## gas-phase reaction HfCpCl3 + cyclo[OSiH2OSiH2OSiH2OSiH2] → Hf(OSiH2OSiH2OSiH2OSiH2(cyclo[CHCHCHCHCH]))Cl3, second reactant: a molecular model of a siloxane ring of four Si; surface modeled: silica
ωB97M-V//ωB97X-D3(BJ) results
remark: not checked against measurements; the new group bends back onto the metal, which a surface may not allow
reaction enthalpy at 298 K: 45.0 kJ/mol

## gas-phase reaction Ru(dmpd)2 + Si(OH)(NH2)3 → Ru(OSi(NH2)3)(dmpd) + Hdmpd, second reactant: a molecular model of a silanol on nitride; surface modeled: silicon nitride; Hdmpd: 2,4-dimethyl-1,3-pentadiene, dmpd: 2,4-dimethylpentadienyl
PW6B95-D3(BJ)//ωB97X-D3(BJ) results
remark: not checked against measurements; the new group bends back onto the metal, which a surface may not allow
reaction enthalpy at 298 K: 82.7 kJ/mol